Computed values

ωB97M-V//r²SCAN+rVV10 with a CCSD(T) cluster correction predicts that the reaction O-AlEt2* → O-AlHEt* + CH2=CH2 (β-hydride elimination; following O-H* + AlEt3 → O-AlEt2* + C2H6; the grafted Al is bonded to one O and one OH of the surface) on SiO2(101) surface (α-cristobalite) bearing 4.9 OH/nm² as single silanols (lateral cell area of 1.63 nm²) (remark: not checked against measurements) has an activation barrier of 2.24 eV and a reverse barrier (from the adsorbed products) of 0.79 eV.
RPBE//r²SCAN+rVV10 predicts that the reaction SiCl4(g) → SiCl3* + Cl* (dissociative adsorption) at the two atoms of the upper terrace's last dimer (bare Si and bare Si) on stepped Si(001)-(2×1) with rebonded SB steps, H-terminated except at the reaction site (lateral cell area of 4.73 nm²) (remark: r2SCAN+rVV10 missed its lab check on barriers; a barrierless path may exist) has an activation barrier (from the adsorbed state) of 0.40 eV, a transition-state energy (relative to the separated reactants) of 0.64 eV, a reverse barrier of 2.29 eV and an overall barrier (largest rise from any state to a later one) of 0.64 eV.